First-principles data

Crystal; Case; Theory; Remark; Result
near-interfacial oxygen vacancy in the HfSiO4/Si(001) system; 0.9 Å into the amorphous HfSiO4 from interface 1, the upper (001) face of Si against HfSiO4, total charge 0, reaction: Si-Si + H2 → Si-H + H-Si; RPBE; "one path at one site in one model; not checked against measurements"; "forward barrier 1.41 eV; reverse barrier 1.72 eV; reaction energy (final less initial state) -0.31 eV"
an O vacancy near the interface of orthorhombic Hf0.5Zr0.5O2(100) on amorphous SiO2; 1.8 Å into the amorphous SiO2 from interface 1, total charge 0, reaction: Si-Si + HF → Si-F + H-Si; r2SCAN+rVV10; "one path at one site in one model; an end point may not be fully relaxed; may include a change elsewhere in the stack; not checked against measurements"; forward barrier 1.67 eV
an O vacancy near the interface of nitrided SiO2 on the polar faces of 4H-SiC; 0.4 Å into the amorphous SiO2 from interface 1, the Si face, (0001), of 4H-SiC against nitrided SiO2, total charge 0, reaction: Si-Si + HF → Si-F + H-Si; r2SCAN+rVV10; "one path at one site in one model; may include a change elsewhere in the stack; not checked against measurements"; "forward barrier 0.99 eV; reverse barrier 2.44 eV; reaction energy (final less initial state) -1.45 eV"
O vacancy in the near-interface region of SiO2 on strained Si0.75Ge0.25(001) (matched to Si); 2.0 Å into the amorphous SiO2 from interface 1, total charge 0, reaction: Si-Si + HCl → Si-Cl + H-Si; r2SCAN+rVV10; "one path at one site in one model; may include a change elsewhere in the stack; not checked against measurements"; "forward barrier 0.93 eV; reverse barrier 2.22 eV; reaction energy (final less initial state) -1.28 eV"
near-interface Si dangling bond with two O and one Si back-bonds at SiO2 on Si(111); 1.4 Å into the amorphous SiO2 from interface 1, total charge 0, reaction: Si-H + HF → Si-F + H2; HSE06; "one path at one site in one model; an end point may not be fully relaxed; not checked against measurements"; forward barrier 1.07 eV
a Si dangling bond (backed by two Si and one O) near the interface of HfO2 on Si(001); 0.6 Å into the Si from interface 2, the lower (001) face of Si against HfO2, total charge 0, reaction: among the atoms of Si-F + H2O, a step that breaks Si-F, Hf-O, O-Hf, Hf-O and O-H and forms Si-O, O-Hf, O-H, Hf-F and Hf-O; HISS; "one path at one site in one model; a more direct path may be much lower; an end point may not be fully relaxed; more than one step, with one saddle converged; not checked against measurements"; forward barrier 1.94 eV
near-interface O dangling bond bonded to two Hf for a-HfO2 on 1L-WS2; 1.5 Å into the amorphous HfO2 from interface 2, total charge 0, reaction: O-H → bare O + H on a nearby anion; RPBE; "one path at one site in one model; not checked against measurements"; "forward barrier 0.44 eV; reverse barrier 0.19 eV; reaction energy (final less initial state) 0.25 eV"
O3≡Si• dangling bond near the SiO2/Si0.5Ge0.5(001) interface, with the Si0.5Ge0.5 pseudomorphically strained to Si; 3.6 Å into the amorphous SiO2 from interface 2, total charge 0, reaction: Si-Cl + H2O → Si-OH + HCl; r²SCAN; "one path at one site in one model; the reactants have a lower arrangement; not checked against measurements"; "forward barrier 1.14 eV; reaction energy (final less initial state) -0.20 eV"
a regular Ga-O bond near the interface of SiO2 on the polar faces of GaN; 0.0 Å into the GaN from interface 1, the Ga face, (0001), of GaN against SiO2, total charge 0, reaction: Ga-O + H2 → Ga-H + H-O; r²SCAN; "one path at one site in one model; an end point may not be fully relaxed; not checked against measurements"; "forward barrier 0.11 eV; reverse barrier 0.94 eV; reaction energy (final less initial state) -0.83 eV"
Si dangling bond (backed by two N and one O) near the interface of SiO2 on Si3N4; 0.7 Å into the amorphous Si3N4 from interface 2, total charge +1, reaction: Si-H → bare Si + H on a nearby anion; HSE06; "one path at one site in one model; the reactants have a lower arrangement; not checked against measurements"; "forward barrier 1.67 eV; reaction energy (final less initial state) -0.76 eV"
O-vacancy defect near the interface between Al2SiO5 and GaN(0001); 1.1 Å into the amorphous Al2SiO5 from interface 2, the N face, (000-1), of GaN against Al2SiO5, total charge 0, reaction: among the atoms of the O vacancy + H2, a step that breaks Al-Si and H-H and forms Al-H, Al-H, Al-H, O-Si and Si-H; r2SCAN+rVV10; "one path at one site in one model; a more direct path may be much lower; not checked against measurements"; "forward barrier 1.82 eV; reverse barrier 2.01 eV"
an O vacancy near the interface of GeO2 on Ge(001); 5.1 Å into the amorphous GeO2 from interface 2, total charge 0, reaction: Ge-Ge + a free H atom → Ge• + H-Ge, or a bridge of H; HISS; "one path at one site in one model; the start is hardly a minimum; not checked against measurements"; "forward barrier 0.03 eV; reaction energy (final less initial state) -2.37 eV"